Simulation summary

Q: What does SCAN give for RhNiCuAl3 (space group Amm2, No. 38)?
A: The calculated energy band gap is 0.00 eV.

Measurements on unstrained GaP (zinc blende, F-43m) find a band gap of 2.26 eV (indirect).
Q: What does HSE06@PBE give for 3C-gallium phosphide (-1.2% (001) biaxial strain)?
A: The calculated energy band gap is 2.18 eV.

Q: What does PBE0@PBE give for Bi3SbSeTe5 (space group Pm) (-2.4% uniaxial strain along [100])?
A: The calculated energy band gap is 1.02 eV.

Task: estimate the HSE result for titanium orthosilicate (space group F-43m, No. 216) (1.5 GPa).
Answer: calculated energy band gap 5.99 eV